aluminium nitride (space group P63mc, no. 186), (10-10) cleavage with Ni occupying interstitial sites on the fracture plane, wurtzite, 1.62 Ni atoms/nm² (1 per 4 primitive surface cells), charge-neutral supercell, cleaved across an interlayer spacing of 1.79 Å, both faces terminated by Al and N; r2SCAN (remark: on a k-mesh that may miss the band edges); calculated band gap at a rigid opening of 0.25 Å 2.24 eV; calculated band gap at a rigid opening of 0.45 Å 2.08 eV; calculated band gap at a rigid opening of 0.65 Å 1.94 eV; calculated band gap at a rigid opening of 0.9 Å 1.80 eV; calculated band gap at a rigid opening of 1.4 Å 1.57 eV; calculated band gap at a rigid opening of 2.2 Å 1.10 eV
SiO2(101) (α-cristobalite, 4.9 single silanols/nm²), reaction O-AlEt2* + N2H4 → O-AlEt(NHNH2)* + C2H6 (co-reactant's ligand exchange; following O-H* + AlEt3 → O-AlEt2* + C2H6; the grafted Al is bonded to one O and one OH of the surface), cell area 1.63 nm²; HSE06-D3(BJ)//r2SCAN+rVV10 (remark: r2SCAN+rVV10 missed its lab check on barriers); activation energy from the adsorbed state 0.90 eV; energy of the transition state with respect to the infinitely separated reactants -0.32 eV; transition-state energy relative to the adsorbed products 0.54 eV
O interstitial in an amorphous In-Zn mixed oxide (In:Zn = 2:1 by moles of metal), at a site where it rests at charge 0 as a peroxide ion, with O bonded to In at 2.21 Å, In at 2.27 Å, In at 2.27 Å, and O bonded to In at 2.09 Å, In at 2.36 Å, In at 2.64 Å, Fermi level at the conduction band minimum, against ½O2; HSE06 (remark: a learned potential made the glass; not checked against measurements, and a related check on crystals missed; one site in one model; includes a lasting rearrangement of the glass); E^f (q = -2) -0.54 eV
amorphous In-Zn oxide (In:Zn = 1:3), O atom (neighbours Zn at 2.00 Å (which has 3 O), Zn at 2.04 Å (4 O), In at 2.12 Å (5 O), In at 2.17 Å (6 O); 2.07 Å from the defect) at an O vacancy holding one H (charge +1; as H on metal; the missing O was bonded to 3 In and 1 Zn; nearest metals In at 2.0 Å, In at 2.3 Å, Zn at 2.6 Å, In at 2.7 Å and In at 3.6 Å); r2SCAN (remark: such values missed their lab check; a learned potential made the glass); ¹⁷O quadrupolar coupling constant C_Q -3.20 MHz; asymmetry parameter η of the electric field gradient tensor 0.72